DFT results

Q: What does rev-vdW-DF2 give for CHC(CH)O adsorbed on the Al/Ru-terminated RuAl(110) surface (remark: this method missed its lab check)?
A: The formation energy referenced to gas-phase CH4, H2O and H2 is 3.62 eV.

Task: estimate the HSE result for O interstitial (O_i) near the interface, o-Hf0.5Zr0.5O2(100) on a-SiO2 (3.0 Å into the orthorhombic Hf0.5Zr0.5O2 from interface 2, bonded to 1 Hf + 2 Zr at charge +1, bonded to 1 Hf + 2 Zr at charge -2, Fermi level at the VBM of orthorhombic Hf0.5Zr0.5O2, against O2 molecules) (remark: one site in one model; the defect moves or rebonds away from this site; not checked against measurements).
Answer: ΔHf (q = 0) 1.29 eV

Task: estimate the HSE result for interstitial oxygen near the SiO2/Si(111) heterointerface (interface 1, 0.6 Å into the Si, coordinated by 2 Si in charge state 0 and 2 Si in charge state -2, Fermi level at the valence-band maximum of Si, relative to the O2 molecule) (remark: one site in one model; not checked against measurements).
Answer: ΔHf (q = 0) -3.76 eV

Task: estimate the HSE06 (relaxed in HSE06) result for amorphous indium gallium zinc oxide (In:Ga:Zn = 5:1:6 in atomic ratio) with interstitial fluorine (site where it relaxes to a fluoride ion in the -1 charge state, F coordinated to two Zn (2.07, 2.11 Å) and one In (2.19 Å), Fermi level at the CBM, referenced to ½F2) (remark: a learned potential made the glass; not checked against measurements; one site in one model).
Answer: charged-state formation energy (q = -1) -3.19 eV

Q: What does rev-vdW-DF2 give for SiH3SiH2 adsorbed on Si-terminated NbSi2(10-12) precovered with 5.2 I per nm² (1.53 nm² cell) (remark: this method missed its lab check on clean surfaces; the layer rearranges into a higher form than its reference, and a lower one may exist)?
A: The ΔE_form (ref. SiH4(g) and H2(g)) is -0.74 eV.

Task: estimate the rev-vdW-DF2 result for AlHCp adsorbed on Al-terminated Ni2Al3(10-11) (remark: this method missed its lab check).
Answer: E_f [reference phases: Al(s), CH4(g), H2(g)] 4.63 eV

Task: estimate the rev-vdW-DF2 result for Rh(CO)2* on Al/Rh-terminated RhAl(110) precovered with 11.9 Al*/nm² (in-plane cell area 1.01 nm²) (remark: this method missed its lab check on clean surfaces).
Answer: E_f (vs. Rh(s), CH4(g), H2O(g), H2(g)) 2.02 eV and change in adsorbate binding energy from the clean surface (positive = weakened, negative = strengthened) -0.21 eV

Task: estimate the HSE06 (relaxed in HSE06) result for an interstitial O2 molecule in amorphous In-Ga-Zn oxide (In:Ga:Zn = 1:1:2) (mean over sites beside voids, Fermi level at the conduction band minimum, against O2 gas) (remark: a learned potential made the glass; not checked against measurements, and a related check on crystals missed; without dispersion).
Answer: charged-state formation energy (q = -1) 0.30 eV and charged-state formation energy (q = -2) -0.27 eV

Q: What does DD-PBE0 give for Cl interstitial in amorphous Ga-Zn-O (Ga:Zn = 1:1) (relative to ½Cl2 with EF at the conduction band minimum, for a site whose q = -1 configuration is chloride, Cl bridging two Zn atoms at 2.39 and 2.41 Å) (remark: a learned potential made the glass; not checked against measurements; one site in one model)?
A: The charged-state formation energy (q = -1) is -2.37 eV.

Task: estimate the rev-vdW-DF2 result for CH2C(O)CCHCHC adsorbed on the Pt (111) facet (remark: this method missed its lab check).
Answer: formation energy referenced to gas-phase CH4, H2O and H2 6.85 eV

Q: What does HSE give for interstitial O near the interface of a-SiO2 on a-InGaZnO4 (interface model 2) (interface 2, 1.1 Å into a-SiO2, charge +1: bonded to 1 In + 1 O, charge -2: bonded to 3 In, EF at VBM of a-InGaZnO4, against gas-phase O2 molecules) (remark: one site in one model; includes a wider rearrangement of the stack; the defect moves or rebonds away from this site; not checked against measurements)?
A: The ΔHf (q = -2) is 4.74 eV.

Task: estimate the DD-PBE0 result for substitutional Cl on the O site in amorphous Ga-Zn-O (Ga:Zn = 1:2) (averaged across sites, EF at the CBM, relative to half the Cl2 and half the O2 energies) (remark: a learned potential made the glass; not checked against measurements).
Answer: charged-state formation energy (q = +1) 2.42 eV

Task: estimate the rev-vdW-DF2 result for OOH adsorbed on Ir(111) precovered with 7.8 CO per nm² (1.03 nm² cell) (remark: this method missed its lab check on clean surfaces; the layer rearranges into a higher form than its reference, and a lower one may exist; an adsorbed state may be short-lived).
Answer: ΔE_form (ref. H2O(g) and H2(g)) 3.55 eV and change in adsorbate binding energy from the clean surface (positive = weakened, negative = strengthened) 0.31 eV

Q: What does rev-vdW-DF2 give for atomic O on C-precovered Rh(211) (5.6 C/nm²) (in-plane cell area 1.07 nm²) (remark: this method missed its lab check on clean surfaces; the surface itself rearranges; the layer has a lower arrangement that the search missed)?
A: The ΔE_form (ref. H2O(g) and H2(g)) is 0.19 eV and the change in adsorbate binding energy from the clean surface (positive = weakened, negative = strengthened) is 0.10 eV.

Q: What does RPBE//rev-vdW-DF2 give for Ta(CH3)3(NH2)Cl2* on the N-terminated ε-TaN(10-11) surface (remark: the same calculation in rev-vdW-DF2 missed its lab check; a bond is so stretched that an adsorbate may be little more than its pieces; a pose with a barely broken bond is lower; some starts fell apart, so it may be short-lived)?
A: The formation energy w.r.t. Ta(s) + CH4(g) + HCl(g) + NH3(g) + H2(g) is -0.15 eV.

Task: estimate the r2SCAN+rVV10//rev-vdW-DF2 result for atomic N adsorbed on Ru(0001) precovered with 1.3 cod per nm² (1.59 nm² cell, cod: 1,5-cyclooctadiene) (remark: the same calculation in rev-vdW-DF2 missed its lab check on clean surfaces).
Answer: ΔE_form (ref. NH3(g) and H2(g)) -0.39 eV

Task: estimate the r²SCAN result for N on O's site near the interface of amorphous Al2O3 on amorphous InGaZn4O7 (0.0 Å into the amorphous Al2O3 from interface 1, at a site bonded to 2 Al + 2 Zn, Fermi level at the VBM of amorphous InGaZn4O7, against N2 molecules and O2 molecules) (remark: one site in one model; not converged with the cell's size; not checked against measurements).
Answer: ΔHf (q = +1) 4.29 eV

Q: What does r²SCAN give for near-interfacial O_i defect in an a-Al2O3/a-SiO2 stack (site 2.0 Å deep on the a-Al2O3 side of interface 1, coordination 1 Al + 1 O for q = +1, 3 Al for q = -2, EF at the a-Al2O3 VBM, chemical potential from molecular O2) (remark: one site in one model; includes a wider rearrangement of the stack; not converged with the cell's size; not checked against measurements)?
A: The ΔHf (q = 0) is 0.38 eV.

Q: What does HSE give for a silicon vacancy close to the Si(001)/Al2O3 interface (0.4 Å into the Si from interface 2, the lower (001) face of Si against Al2O3, at a site bonded to 2 O + 2 Si, Fermi level at the VBM of Si, against Si) (remark: one site in one model; includes a wider rearrangement of the stack; the carrier is trapped on other atoms nearby; its rebonding leaves an atom further out short of a bond; not converged with the cell's size; not checked against measurements)?
A: The ΔHf (q = +1) is 3.37 eV.

Task: estimate the HISS result for a Mo vacancy near the interface of amorphous SiO2 on monolayer MoS2 (3.1 Å into the monolayer MoS2 from interface 1, at a site bonded to 6 S, Fermi level at the VBM of monolayer MoS2, against bcc Mo) (remark: one site in one model; includes a wider rearrangement of the stack; the carrier is trapped on other atoms nearby; a broken-symmetry spin state; a hybrid's energy for a metal is a doubtful reference; not checked against measurements).
Answer: ΔHf (q = -1) 8.92 eV and ΔHf (q = -2) 10.39 eV

Task: estimate the HISS result for interstitial Cl near the interface of HfO2/SiO2 on Si(001) (model 2) (1.7 Å into the amorphous SiO2 from interface 4, the lower (001) face of Si against SiO2, bonded to 1 Si at charge +1, bonded to 1 Hf + 1 Si at charge -1, Fermi level at the VBM of Si, against Cl2 molecules) (remark: one site in one model; its depth differs with its charge; not checked against measurements).
Answer: ΔHf (q = -1) 0.29 eV

Q: What does r2SCAN+rVV10 give for an interstitial H atom close to the interface of amorphous HfO2 with single-layer WSe2 (5.3 Å into the amorphous HfO2 from interface 1, bonded to 1 O at charge +1, bonded to 3 Hf at charge -1, Fermi level at the VBM of monolayer WSe2, against H2 molecules) (remark: one site in one model; its depth differs with its charge; not checked against measurements)?
A: The ΔHf (q = +1) is -0.38 eV.

Q: What does HISS give for a Si vacancy near the interface of SiO2 on relaxed Si0.5Ge0.5(001) (3.3 Å into the Si0.5Ge0.5 from interface 2, at a site bonded to 2 Ge + 2 Si, Fermi level at the VBM of Si0.5Ge0.5, against Si) (remark: one site in one model; not checked against measurements)?
A: The ΔHf (q = +1) is 3.85 eV.

Task: estimate the HSE result for an O vacancy near the interface of GeO2 on Ge(001) (4.8 Å into the amorphous GeO2 from interface 1, at a site bonded to 2 Ge, Fermi level at the VBM of Ge, against O2 molecules) (remark: one site in one model; not checked against measurements).
Answer: ΔHf (q = +1) 3.95 eV, ΔHf (q = 0) 3.54 eV and ΔHf (q = -1) 4.84 eV

Q: What does r²SCAN give for Ga_Al near the Al2O3/cation-terminated In0.5Ga0.5As(001) interface (3.3 Å into the amorphous Al2O3 from interface 2, the lower cation-terminated (001) face of In0.5Ga0.5As against Al2O3, at a site bonded to 5 O, Fermi level at the VBM of In0.5Ga0.5As, against α-Ga and fcc Al) (remark: one site in one model; includes a wider rearrangement of the stack; not checked against measurements)?
A: The ΔHf (q = 0) is 2.43 eV.

Task: estimate the r2SCAN+rVV10 result for a Mo vacancy near the amorphous HfO2/monolayer MoS2 interface (3.1 Å into the monolayer MoS2 from interface 2, at a site bonded to 6 S, Fermi level at the VBM of monolayer MoS2, against bcc Mo) (remark: one site in one model; not converged with the cell's size; a broken-symmetry spin state; not checked against measurements).
Answer: ΔHf (q = +4) 5.57 eV, ΔHf (q = +3) 5.67 eV and ΔHf (q = +2) 6.00 eV

Task: estimate the HISS result for interstitial C near the interface of SiO2 on 4H-SiC(11-20) (0.7 Å into the 4H-SiC from interface 2, bonded to 1 C + 3 Si at charge +2, bonded to 1 C + 3 Si at charge -2, Fermi level at the VBM of 4H-SiC, against graphite) (remark: one site in one model; its depth differs with its charge; not checked against measurements).
Answer: ΔHf (q = +1) 0.07 eV

Q: What does DD-PBE0 give for F interstitial in amorphous In-Zn-O (In:Zn = 1:1) (site where it relaxes to a fluoride ion in the -1 charge state, F coordinated to Zn (2.06 Å) and In (2.12 Å), Fermi level at the CBM, relative to ½F2) (remark: a learned potential made the glass; not checked against measurements; one site in one model; includes a lasting rearrangement of the glass)?
A: The charged-state formation energy (q = -1) is -3.66 eV.

Task: estimate the optB88-vdW//rev-vdW-DF2 result for Ti(CH3)Cl adsorbed on the Si/Ti-terminated Ti5Si3(0001) surface (remark: the same calculation in rev-vdW-DF2 missed its lab check; the program warned about an electronic state).
Answer: E_f (vs. Ti(s), CH4(g), HCl(g), H2(g)) -2.62 eV

Task: estimate the HSE result for interstitial O near the interface of amorphous Al2O3 on bixbyite In2O3(001) (0.0 Å into the amorphous Al2O3 from interface 2, bonded to 2 Al + 1 O at charge +2, bonded to 4 In at charge -2, Fermi level at the VBM of bixbyite In2O3, against O2 molecules) (remark: one site in one model; not converged with the cell's size; not checked against measurements).
Answer: ΔHf (q = +2) -1.38 eV

Task: estimate the optB88-vdW//rev-vdW-DF2 result for Zr(CH3NCH2)(N(CH3)2) adsorbed on Al-terminated D023-ZrAl3(110) (remark: the same calculation in rev-vdW-DF2 missed its lab check).
Answer: E_f (vs. Zr(s), CH4(g), NH3(g), H2(g)) 1.28 eV

Q: What does DD-PBE0 give for oxygen vacancy (V_O) in amorphous gallium tin oxide with Ga:Sn = 1:1 (averaged over sites, EF = CBM, ½O2 reference) (remark: a learned potential made the glass; not checked against measurements; some of its traps are shallow in r2SCAN, and may ionise in a larger cell; at some sites another trap is over 1 eV lower)?
A: The charged-state formation energy (q = 0) is 3.24 eV.